Computed values

Crystal  Symmetry  Case  Functional  Remark  Result
a-In-Zn-O (cation ratio In:Zn = 1:2)  -  O atom (bonded to 4 Zn; to 3 Zn without the defect; 3.98 Å from the defect) at interstitial H (charge -1; as a hydroxyl; nearest metals Zn at 2.4 Å, Zn at 2.5 Å, Zn at 2.5 Å, Zn at 2.5 Å and In at 3.1 Å)  r2SCAN  such values missed their lab check; a learned potential made the glass; it may ionize in a larger cell; metals trap two of the electrons, and in HSE06 such forms are almost never as stable as charge +1; includes a lasting rearrangement of the glass  nuclear quadrupole coupling constant C_Q of ¹⁷O -1.93 MHz; asymmetry ηQ of the quadrupole coupling tensor 0.60
OH-terminated α-cristobalite SiO2(101) with 4.9 single Si-OH groups per nm²  -  gain peak (mostly the antisymmetric deformation of CH3 bonded to N) in the infrared difference spectrum (after less before, reacting groups only, field normal to the surface, 20 cm-1 line width) of the step O-H* + HfCp(NMe2)3 → O-Hf(C5H5)(NMe2)2* + HNMe2, A_cell = 1.6 nm²  r2SCAN+rVV10  such values missed their lab check in r2SCAN+rVV10; the product may have lower forms  harmonic vibrational frequency 1485 cm^-1
clean Mo(100) + 15.2 N/nm²  -  recoil ejection of MoN from the surface, MoN with its shared ligands kicked outward normal to the surface, its Mo bonded to 8 surface Mo and 3 surface N atoms, its N atoms making 2 bonds to surface Mo, Mo 1.07 Å under the uppermost atom, 0.79 nm², 0 K  r2SCAN  -  mean molybdenum-molybdenum bond length to the surface before the kick 3.35 Å; mean length of its Mo-N bonds to the surface before the kick 2.00 Å; mean length of its N-Mo bonds to the surface before the kick 2.15 Å; d_Mo–N (intragroup, before kick) 1.88 Å; total QTAIM charge of the group prior to recoil 0.49 e; Bader effective charge of the struck molybdenum atom before momentum transfer 1.66 e
bulk diffusion of Hf in fcc Ir  -  -  RPBE  the same calculation in r2SCAN missed its lab check  activation energy for diffusion (including any defect formation energy) 3.91 eV
corundum (aluminum(III) oxide)  -  rhenium incorporated on the aluminum sublattice, spin magnetic moments of 3 and 2 μB in charge states +1 and 0, respectively  r2SCAN  -  mass-weighted atomic displacement between the relaxed +1 and 0 charge states 0.98 amu^½ Å; ΔR_max between charge states +1 and 0 0.08 Å
fluorine-terminated silicon (100) in the 2×1 reconstruction (one F at each end of every dimer)  -  one impact of a neutral 25 eV F atom, at normal incidence onto a 0 K slab, aimed 0.1 Å from the highest Si, flight line 0.59 Å from F (1.5 Å above the top) and 0.10 Å from Si (at the top), depth below the top host atom, heights above it negative  r2SCAN molecular dynamics  one trajectory, not a mean  kinetic energy (KE) of the substrate atoms at a simulation time of 0.6 fs 0.00 eV; kinetic energy (KE) of the substrate atoms at a simulation time of 4.5 fs 0.00 eV; kinetic energy (KE) of the substrate atoms at a simulation time of 8.5 fs 0.02 eV; kinetic energy (KE) of the substrate atoms at a simulation time of 12.8 fs 1.59 eV; kinetic energy (KE) of the substrate atoms at a simulation time of 16.9 fs 8.24 eV; kinetic energy (KE) of the substrate atoms at a simulation time of 18.7 fs 12.16 eV
antipolar orthorhombic (Pbca) ZrO2 doped with 6.25 cat.% Mg, charge-compensated by oxygen vacancies on 3.12% of the O sites  -  coherent with the (001) plane of the polar phase at 0% biaxial strain, in its own most stable orientation, one SQS supercell (Zr30Mg2O62)  r2SCAN+rVV10  -  average QTAIM atomic charge of Mg 1.77 e; average QTAIM atomic charge of Zr 2.68 e; average QTAIM atomic charge of O -1.36 e
a-Ga-Zn-O (cation ratio Ga:Zn = 1:1)  -  O atom (bonded to 2 Ga and 1 Zn at 1.87 to 1.95 Å), pristine structure from quench run 7  LAK on r2SCAN geometries  such values missed their lab check; a learned potential made the glass  nuclear quadrupole coupling constant C_Q of ¹⁷O 5.22 MHz
bare tetragonal W2N(001), of the β-Mo2N type  -  ordered monolayer of the phosphonic acid C6H7O3P (R-PO(OH)2 → RPO3H* + ½ H2, R = phenyl), 3.64 molecules per nm², 2 per cell  BEEF-vdW on rev-vdW-DF2 geometries  not checked against measurements; the uncoated surface has a lower, rebuilt form  ΔE_rxn per molecule (vs uncoated surface + gas, negative if favourable) -3.25 eV
SiO2 on the (001) surface of relaxed Si0.25Ge0.75  -  Ge dangling bond (backed by two Si and one Ge) (charge 0; spin moment 1 μB; 0.9 Å into the Si0.25Ge0.75 from the interface; nearest its centre are Ge at 0.0 Å, Si at 2.4 Å and Si at 2.4 Å) in a stack  PBEsol on HSE06 geometries  atoms' shifts narrowly missed their lab check; one small model of the interface; the alloy is an ordered stand-in  mean defect-induced chemical shift of the silicon 2p binding energy (initial state, 2 atoms at 4.2 Å from the defect centre) -0.01 eV
beta-trisilicon tetranitride  -  yttrium incorporated on the silicon sublattice, charge -2, spin 1/2, about Cs symmetry, nucleus: Si with 4 N at 1.72 to 1.73 Å, 7.54 Å from the atom with the most spin  HSE06  this charge is never the stable one  ∫(ρ↑ − ρ↓) dV over the atom's Voronoi cell 0.003 electrons; s-orbital spin population in the atom's PAW sphere 0.001 electrons; p-projected spin magnetization within the atom's PAW sphere 0.001 electrons
free-standing (001) slab of polar orthorhombic (Pca21) ZrO2 with 6 cation layers  -  c polar, 53 Å² 1×2 cell, 2 × (OH⁻ on the P+ surface, H⁺ on the P− surface), 1 Ca replacing Zr in the outermost cation layer at P+, 1 oxygen vacancy per cell  r2SCAN+rVV10  not checked against measurements; the doped film is only metastable  average change in bond vectors upon doping, cation layer 1 counted from the polarization-positive face 0.92 Å; average change in bond vectors upon doping, cation layer 2 counted from the polarization-positive face 0.25 Å; average change in bond vectors upon doping, cation layer 3 counted from the polarization-positive face 0.08 Å; average change in bond vectors upon doping, cation layer 4 counted from the polarization-positive face 0.03 Å; average change in bond vectors upon doping, cation layer 5 counted from the polarization-positive face 0.02 Å; average change in bond vectors upon doping, cation layer 6 counted from the polarization-positive face 0.01 Å
indium-doped cubic-phase ZnS (F-43m) (In on 3.12% of Zn sites, 8.0×10²⁰ In atoms per cm³)  -  neutral dopants in a periodic supercell, undoped r2SCAN lattice parameters, without SOC  LAK on r2SCAN geometries  not checked against measurements  ratio of doped to pristine conduction band velocity where EF would lie with one electron per dopant, corrected for the array's zone folding 0.94; unfolded CB spectral weight at EF assuming 1 e⁻ per dopant 79 %; indium admixture in the conduction band at the level reached if each dopant gave one electron 2.5 %; percentage contribution of the replaced atom to the undoped conduction band, at the level it would fill to if each dopant gave one electron 1.4 %
Ta (elemental tantalum)  P42/mnm  interstitial sulfur diffusion, slowest axis, ∥ (001) plane  RPBE + harmonic transition-state theory on rescaled r2SCAN geometries and vibrations  not checked against measurements  log10 of the diffusion coefficient in m²/s at 100 °C -20.1; log10 of the diffusion coefficient in m²/s at 400 °C -13.7; log10 of the diffusion coefficient in m²/s at 800 °C -10.8; diffusion activation energy Q (from the slope of the Arrhenius plot at 400 °C) 1.06 eV; log₁₀[D₀/(m² s⁻¹)] at 400 °C -5.8
a-Ga-Zn-O (cation ratio Ga:Zn = 1:2)  -  Zn atom (bonded to 4 O at 1.93 to 2.04 Å) (the higher in coupling of 2 such), pristine structure from quench run 4  r2SCAN with semicore states  such values missed their lab check; a learned potential made the glass  zinc-67 quadrupolar coupling C_Q 16.7 MHz
Rh(hfac)(CO)2 + CH3CH2I → Rh(C2H5)(hfac)I(CO)2 (gas phase, oxidative addition)  -  hfac: hexafluoroacetylacetonate  PW6B95-D3(BJ)//ωB97X-D3(BJ)  the same calculation in ωB97M-V missed its lab check on activation energies; backside and radical paths weren't searched  enthalpy of the singlet transition state relative to the separated reactants at 298 K 126.7 kJ mol⁻¹
I loss from SiH2I2* to give SiH2I* and I* on the Si-terminated (111) facet of NiSi2 already carrying 8.7 Cl adatoms per nm²  -  lateral cell area: 1.15 nm²  harmonic transition-state theory on RPBE//rev-vdW-DF2  the surface itself rearranges; the layer rearranges into a higher form than its reference, and a lower one may exist; an adsorbed state may be short-lived; the barrier may be too high, as the path starts above the reactants' lowest state  common logarithm of the rate constant of the back reaction in s⁻¹ per site, at 300 °C and unit coverages 3.9
fluorinated TiO2 anatase (101) carrying 5.2 atop and 5.2 bridging F per square nanometre, after each of 3.4 O per square nanometre was replaced by 2 F  -  reaction O(surface) + 2 HF(g) → 2 F(surface) + H2O(g), A = 1.16 nm² per surface cell  rev-vdW-DF2//r2SCAN+rVV10  not checked against measurements; a rebuilt layer, which a real surface needn't reach  cumulative average reaction energy up to this coverage, starting from zero -0.69 eV; average ΔE of reaction over the coverage range from 2.6 per nm² to the present coverage -0.74 eV
amorphous In-Ga-Zn oxide (In:Ga:Zn = 3:1:1)  -  H atom (neighbours Zn at 1.68 Å (which has 4 O), In at 1.79 Å (4 O); nearest O at 2.44 and 2.48 Å) at an O vacancy holding one H (charge +1; as H on metal; the missing O was bonded to 2 In and 2 Zn; nearest metals Zn at 1.5 Å, In at 2.2 Å, In at 2.3 Å, Zn at 2.3 Å and Zn at 3.4 Å)  HSE06 on r2SCAN geometries  such values missed their lab check, which had only other elements; a learned potential made the glass  ²H quadrupole coupling constant C_Q 0.053 MHz; asymmetry ηQ of the quadrupole coupling tensor 0.70
a single Rh adatom on monolayer MoSe2  -  -  r2SCAN+rVV10  -  shortest adatom–Se bond length at the saddle point of the hop with the lowest activation energy 2.39 Å; adatom height at the transition state of the easiest hop, relative to the clean surface's outermost atom 1.76 Å; q_Bader at the saddle point of the easiest hop 0.11 e; absolute value of the Hirshfeld-projected spin moment on the adatom, easiest-hop TS 0.78 μB
a-Ga-Zn-O (cation ratio Ga:Zn = 5:1)  -  H on metal at an O vacancy holding one H (charge +1)  r2SCAN  such values missed their lab check, which had only other elements; a learned potential made the glass; some sites include a lasting rearrangement of the glass  mean ²H abs(C_Q), 3 sites bonded to 1 Ga and 1 Zn 0.081 MHz
amorphous InGaZnO_x (In/Ga/Zn molar ratio 3/2/1)  -  O atom (neighbours In at 2.13 Å (which has 5 O), In at 2.16 Å (6 O), In at 2.21 Å (6 O), In at 2.35 Å (5 O)), melt-quench model no. 4, without defects, 1 eV smearing, energy calibration from the experimental ZnO peak position  LAK with a full core hole on r2SCAN geometries  not checked against measurements; a learned potential made the glass  oxygen K-edge photoabsorption cross section at peak 1 of 4 1.15 Mb; O K-edge XAS peak cross-section (peak 2 of 4) 0.70 Mb; absolute height of the 3rd of 4 oxygen K-edge absorption peaks 0.68 Mb; O K-edge absorption cross section at the 4th of 4 peaks 0.36 Mb
wurtzite AlN with 16.7% Mg and 16.7% Hf on the cation sublattice  -  ε = +3% (biaxial), (0001) film, Al32Mg8Hf8N48 SQS supercell, collective wurtzite-to-wurtzite inversion via the layered-hexagonal geometry  HSE06 on r2SCAN+rVV10 geometries  not checked against measurements  polarization reversal barrier 89.7 meV per formula unit
bare Ag(111)  -  ordered monolayer of the carboxylic acid C11H5F17O2 (R-COOH → RCOO* + ½ H2, R = 1H,1H,2H,2H-perfluorodecyl)  optB88-vdW on rev-vdW-DF2 geometries  not checked against measurements; a small difference, which magnifies errors  energy change per molecule added on taking the packing density from 2.32 to 2.78 per nm² (negative if energy is released) -1.6 eV; energy change per molecule added on taking the packing density from 2.78 to 3.47 per nm² (negative if energy is released) -1.9 eV